Computed values

At the DFT-HSE06 level, Ge_Hf defect near the interface between amorphous HfO2 and the amorphous SiO2 beneath it (0.1 Å from interface 2 in a-HfO2, coordinated by 7 O) (remark: one site in one model; a metastable level; includes a wider rearrangement of the stack; not converged with the cell's size; this method missed its lab check) shows a transition level above valence band of amorphous HfO2 (-1/-2) of 2.59 eV, a transition level below conduction band of amorphous HfO2 (-1/-2) of 2.97 eV, a transition level above valence band of amorphous SiO2 (-1/-2) of 3.05 eV and a transition level below conduction band of amorphous SiO2 (-1/-2) of 4.42 eV.